Calculated properties

Task: estimate the r2SCAN+rVV10 result for LaZnAsTe (P3m1).
Answer: bulk elastic modulus 56 GPa

Q: What does r2SCAN+U give for Ti4VO8 (P1)?
A: The bulk elastic modulus is 111 GPa.

Q: What does r²SCAN give for CoCuBeSi (F-43m)?
A: The bulk elastic modulus is 190 GPa.

Task: estimate the r²SCAN result for Cr2Ti3Si3 (Cmcm).
Answer: bulk elastic modulus 132 GPa

Q: What does r²SCAN give for CrBiPbO4 (P42/m)?
A: The bulk elastic modulus is 73 GPa.

Q: What does DFT-LDA give for BeMoB (P63/mmc)?
A: The bulk elastic modulus is 279 GPa.

Task: estimate the r²SCAN result for Sn3Zn10O13 (P-3m1).
Answer: bulk elastic modulus 63 GPa

Q: What does r²SCAN give for Pd3TeO6 (Ia-3)?
A: The bulk elastic modulus is 166 GPa.

Q: What does r²SCAN give for ScLa4N5 (C2/m)?
A: The bulk elastic modulus is 112 GPa.

Task: estimate the r²SCAN result for RhCoSi (Pnma).
Answer: bulk elastic modulus 221 GPa

Q: What does r²SCAN give for U2Sr3N6 (C2/m)?
A: The bulk elastic modulus is 106 GPa.

Q: What does r²SCAN give for PtLuAs (P-6m2)?
A: The bulk elastic modulus is 125 GPa.

Q: What does r2SCAN+rVV10 give for B2ONH (C2/m)?
A: The bulk elastic modulus is 46 GPa.

Task: estimate the r²SCAN result for NiCo (R-3m).
Answer: bulk elastic modulus 222 GPa

Q: What does r2SCAN+rVV10 give for CuCa2SbTe (P63/mmc)?
A: The bulk elastic modulus is 52 GPa.

Q: What does r2SCAN+rVV10 give for Al3MgC2N (P63/mmc)?
A: The bulk elastic modulus is 161 GPa.